Simulation summary

* orthorhombic MoWSiN in Pmm2: TM (remark: doubtful: it includes the strain energy of another functional's geometry) formation enthalpy -0.2 eV per atom
* trigonal Sr3S2Te in P-3m1: r2SCAN formation enthalpy -2.3 eV per atom
* tetragonal ZnHfSc2N in P4/mmm: PBEsol formation enthalpy -1.0 eV per atom
* monoclinic BiScAs2Se4Te2 in Cm: r²SCAN+rVV10 (remark: doubtful: it includes the strain energy of another functional's geometry) formation enthalpy -0.6 eV per atom
* Pb2SeTe in Pmmn: r2SCAN formation enthalpy -0.6 eV per atom
* tetragonal TiNI in P4/nmm: SevenNet-0 (machine-learned potential) (remark: doubtful: it includes the strain energy of another functional's geometry) formation enthalpy -1.1 eV per atom
* orthorhombic Mo3Co in Immm: HSE06 formation enthalpy 0.1 eV per atom
* K2ThSnS4 in P2/m: rev-vdW-DF2 formation enthalpy -1.5 eV per atom
* tetragonal InSc2YN4 in I4/mmm: r2SCAN formation enthalpy -1.5 eV per atom
* Al3GaN2As2 in Amm2: r2SCAN formation enthalpy -0.6 eV per atom
* trigonal Si2TiS3Se3 in P3m1: optPBE-vdW formation enthalpy -0.7 eV per atom
* tetragonal HfZnN2 in I41/amd: r2SCAN formation enthalpy -1.2 eV per atom
* cubic Ca4LiB3N6 in Im-3m: HSE06 formation enthalpy -1.2 eV per atom
* hexagonal MgO in P63/m: r2SCAN formation enthalpy -2.8 eV per atom [observed: MgO (NaCl type, Fm-3m): formation enthalpy -601.7 kJ/mol (298 K)]
* hexagonal NiZrGe in P-62m: MACE-MPA-0 (machine-learned potential) formation enthalpy -0.7 eV per atom
* hexagonal Cd2Al4Ca3 in P-62m: WC (remark: doubtful: it includes the strain energy of another functional's geometry) formation enthalpy -0.3 eV per atom
* monoclinic TlNa2KBr2Cl2 in P2/m: PET-OMat-S+D3(BJ) (machine-learned potential) formation enthalpy -1.8 eV per atom
* triclinic Cs2Ge2TeSeS4 in P1: r2SCAN formation enthalpy -0.7 eV per atom
* rhombohedral Zn2Pb2Se3Te in R3m: r2SCAN formation enthalpy -0.5 eV per atom
* trigonal BGa2As2Sb in P3m1: PBEsol formation enthalpy 0.0 eV per atom
* rhombohedral Mo4N3 in R-3m: r²SCAN+SOC (remark: doubtful: it includes the strain energy of another functional's geometry) formation enthalpy -0.2 eV per atom
* orthorhombic MoW2 in Cmmm: PET-OMat-S (machine-learned potential) formation enthalpy 0.0 eV per atom
* tetragonal AlMgBa in I4/mmm: PBEsol formation enthalpy -0.1 eV per atom
* orthorhombic In2V3TiHf2C2 in Fmmm: HSE06 formation enthalpy -0.4 eV per atom